Simulation summary

formula; space group; system; functional; remark; result
AuMg4PdPt2; #166; silver dopant on a platinum site, site fraction 1/8; SevenNet-l3i5 (machine-learned potential); -; substitution energy E_sub 1.23 eV
(110)-oriented Pd2Sc3Zn surface; #123; 4.7-Å-thick slab; GGA-PBEsol; doubtful; near-Fermi-level density of states (DOS, window half-width ≈ 0.2 eV) 0.911 states/eV per atom
Nb4AgSnC2; P-6m2; (11-20) surface, 7.9 Å film; TM; -; vacuum work function 3.78 eV
B2O6PtSr; #148; zinc dopant on a boron site, site fraction 1/8; GGA-PBEsol; -; substitution energy E_sub 4.85 eV